{"compound": "CdSe₂Te₂Zn₃", "space_group": "Amm2, no. 38", "method": "r²SCAN+SOC", "energy of formation [eV per atom]": -0.65}